Crystal, Space group, Method, Result
Cs₃SmHo₂S₆, No. 12, r²SCAN+rVV10, "electrons per atom (filled shells, Cs 5p) 6.0; band centre from the valence band top (filled shells, Cs 5p) -7.98 eV; electrons per atom (filled shells, Sm 5d) 1.8; electrons per atom (filled shells, Ho 5d) 1.8; electrons per atom (filled shells, S 3p) 4.9; band centre from the valence band top (filled shells, S 3p) -1.37 eV"
Sr₃O₂(SO₄), No. 36, DFT (r2SCAN), "electrons per atom (filled shells, S 3p) 1.2; band centre from the valence band top (filled shells, S 3p) -8.51 eV; electrons per atom (filled shells, O 2p) 5.1; band centre from the valence band top (filled shells, O 2p) -3.57 eV"
CH₃NdO₇S, No. 78, r²SCAN+rVV10, "electrons per atom (filled shells, S 3p) 1.2; band centre from the valence band top (filled shells, S 3p) -6.08 eV; electrons per atom (filled shells, O 2p) 4.8; band centre from the valence band top (filled shells, O 2p) -2.96 eV"
TiVGeC, No. 164, DFT (r2SCAN), "electrons per atom (filled shells, Ge 4p) 2.9; band centre from the Fermi level (filled shells, Ge 4p) -3.49 eV; electrons per atom (filled shells, C 2p) 3.3; band centre from the Fermi level (filled shells, C 2p) -4.13 eV"
LaPt₄Zn, No. 65, DFT (r2SCAN), "electrons per atom (filled shells, La 5d) 2.1; band centre from the Fermi level (filled shells, La 5d) -3.31 eV; electrons per atom (filled shells, La 4f) 0.2; band centre from the Fermi level (filled shells, La 4f) -2.22 eV; electrons per atom (filled shells, Pt 5d) 9.0; band centre from the Fermi level (filled shells, Pt 5d) -3.11 eV"
Ni8ZnSi2, Immm, DFT (r2SCAN), "electrons per atom (filled shells, Ni 3d) 8.9; band centre from the Fermi level (filled shells, Ni 3d) -1.92 eV; electrons per atom (filled shells, Zn 3d) 9.9; band centre from the Fermi level (filled shells, Zn 3d) -7.30 eV; electrons per atom (filled shells, Si 3p) 3.2; band centre from the Fermi level (filled shells, Si 3p) -4.75 eV"
Mg5In6Ga, Immm, DFT (r2SCAN), "electrons per atom (filled shells, Ga 4p) 2.1; band centre from the Fermi level (filled shells, Ga 4p) -3.47 eV"
SrZrTiIr₂, No. 119, DFT (r2SCAN), "electrons per atom (filled shells, Zr 4d) 3.1; band centre from the Fermi level (filled shells, Zr 4d) -2.64 eV; electrons per atom (filled shells, Ti 3d) 2.8; band centre from the Fermi level (filled shells, Ti 3d) -2.06 eV; electrons per atom (filled shells, Ir 5d) 8.1; band centre from the Fermi level (filled shells, Ir 5d) -3.06 eV"
szmikite (MnSO₄·H₂O), -, r²SCAN+U, "electrons per atom (filled shells, Mn 3d) 5.2; band centre from the valence band top (filled shells, Mn 3d) -2.17 eV; electrons per atom (filled shells, H 1s) 0.4; band centre from the valence band top (filled shells, H 1s) -8.70 eV; electrons per atom (filled shells, S 3p) 1.2; band centre from the valence band top (filled shells, S 3p) -7.38 eV"
Ba₃AlGe₃, No. 44, DFT (r2SCAN), "electrons per atom (filled shells, Ba 5p) 6.0; band centre from the Fermi level (filled shells, Ba 5p) -14.16 eV; electrons per atom (filled shells, Al 3p) 2.4; band centre from the Fermi level (filled shells, Al 3p) -3.26 eV; electrons per atom (filled shells, Ge 4s) 1.5; band centre from the Fermi level (filled shells, Ge 4s) -8.51 eV"
Cu₃Al, No. 139, DFT (r2SCAN), "electrons per atom (filled shells, Cu 3d) 9.7; band centre from the Fermi level (filled shells, Cu 3d) -3.49 eV; electrons per atom (filled shells, Al 3p) 2.8; band centre from the Fermi level (filled shells, Al 3p) -4.08 eV"
Sc₂MoFe₃, No. 194, DFT (r2SCAN), "electrons per atom (filled shells, Sc 3d) 1.9; band centre from the Fermi level (filled shells, Sc 3d) -1.74 eV; electrons per atom (filled shells, Mo 4d) 5.6; band centre from the Fermi level (filled shells, Mo 4d) -2.17 eV; electrons per atom (filled shells, Fe 3d) 6.8; band centre from the Fermi level (filled shells, Fe 3d) -2.39 eV"
La5AgAl4, P4/mmm, DFT (r2SCAN), "electrons per atom (filled shells, La 5d) 2.3; band centre from the Fermi level (filled shells, La 5d) -1.82 eV; electrons per atom (filled shells, La 4f) 0.1; band centre from the Fermi level (filled shells, La 4f) -1.05 eV; electrons per atom (filled shells, Ag 4d) 9.8; band centre from the Fermi level (filled shells, Ag 4d) -4.92 eV"
AgNiAuO₄, No. 74, r²SCAN+U, "electrons per atom (filled shells, O 2p) 5.0; band centre from the Fermi level (filled shells, O 2p) -4.10 eV"
YRu₃B₂, No. 191, DFT (r2SCAN), "electrons per atom (filled shells, Y 4d) 1.9; band centre from the Fermi level (filled shells, Y 4d) -2.33 eV; electrons per atom (filled shells, Ru 4d) 7.2; band centre from the Fermi level (filled shells, Ru 4d) -2.62 eV; electrons per atom (filled shells, B 2p) 2.4; band centre from the Fermi level (filled shells, B 2p) -3.86 eV"
Mn₃Fe₂Sn(PO₄)₆, No. 1, r²SCAN+U, "electrons per atom (filled shells, Sn 5p) 0.9; band centre from the valence band top (filled shells, Sn 5p) -7.02 eV; electrons per atom (filled shells, P 3p) 1.0; band centre from the valence band top (filled shells, P 3p) -6.27 eV; electrons per atom (filled shells, O 2p) 5.1; band centre from the valence band top (filled shells, O 2p) -4.08 eV"
W₃MoAl, No. 12, DFT (r2SCAN), "electrons per atom (filled shells, W 5d) 5.0; band centre from the Fermi level (filled shells, W 5d) -2.71 eV; electrons per atom (filled shells, Mo 4d) 5.3; band centre from the Fermi level (filled shells, Mo 4d) -2.62 eV; electrons per atom (filled shells, Al 3p) 2.4; band centre from the Fermi level (filled shells, Al 3p) -3.41 eV"
Sc₆AlAs₂, No. 189, DFT (r2SCAN), "electrons per atom (filled shells, Sc 3d) 1.9; band centre from the Fermi level (filled shells, Sc 3d) -1.69 eV; electrons per atom (filled shells, Al 3p) 2.8; band centre from the Fermi level (filled shells, Al 3p) -1.88 eV; electrons per atom (filled shells, As 4s) 1.6; band centre from the Fermi level (filled shells, As 4s) -11.64 eV"
Zr₂Pd₂SnGe, No. 6, DFT (r2SCAN), "electrons per atom (filled shells, Sn 5p) 3.1; band centre from the valence band top (filled shells, Sn 5p) -2.42 eV; electrons per atom (filled shells, Ge 4s) 1.4; band centre from the valence band top (filled shells, Ge 4s) -8.51 eV; electrons per atom (filled shells, Ge 4p) 3.2; band centre from the valence band top (filled shells, Ge 4p) -2.44 eV"
Rb₂CdHf₃O₈, No. 160, DFT (r2SCAN), "electrons per atom (filled shells, Rb 4p) 6.0; band centre from the valence band top (filled shells, Rb 4p) -9.45 eV; electrons per atom (filled shells, Cd 4d) 9.9; band centre from the valence band top (filled shells, Cd 4d) -6.35 eV; electrons per atom (filled shells, Hf 5d) 1.7; band centre from the valence band top (filled shells, Hf 5d) -3.03 eV"
Ba₃SnS₅, No. 140, r²SCAN+rVV10, "electrons per atom (filled shells, Ba 5p) 6.0; band centre from the valence band top (filled shells, Ba 5p) -12.58 eV; electrons per atom (filled shells, Sn 5s) 1.1; band centre from the valence band top (filled shells, Sn 5s) -9.34 eV; electrons per atom (filled shells, Sn 5p) 2.1; electrons per atom (filled shells, S 3p) 5.1"
HfRh₃Ge₂, No. 194, DFT (r2SCAN), "electrons per atom (filled shells, Hf 5d) 2.8; band centre from the Fermi level (filled shells, Hf 5d) -3.18 eV; electrons per atom (filled shells, Rh 4d) 8.3; band centre from the Fermi level (filled shells, Rh 4d) -3.27 eV; electrons per atom (filled shells, Ge 4s) 1.3; band centre from the Fermi level (filled shells, Ge 4s) -9.92 eV"
Pt5ZnP, P4/mmm, DFT (r2SCAN), "electrons per atom (filled shells, Pt 5d) 9.0; band centre from the Fermi level (filled shells, Pt 5d) -3.35 eV; electrons per atom (filled shells, Zn 3d) 10; band centre from the Fermi level (filled shells, Zn 3d) -6.92 eV; electrons per atom (filled shells, P 3p) 3.5; band centre from the Fermi level (filled shells, P 3p) -6.10 eV"
Ba₈RhAu₂Ga, No. 65, DFT (r2SCAN), "electrons per atom (filled shells, Ba 5p) 6.0; band centre from the Fermi level (filled shells, Ba 5p) -14.41 eV; electrons per atom (filled shells, Rh 4d) 9.1; band centre from the Fermi level (filled shells, Rh 4d) -1.89 eV; electrons per atom (filled shells, Au 5d) 9.9; band centre from the Fermi level (filled shells, Au 5d) -4.86 eV"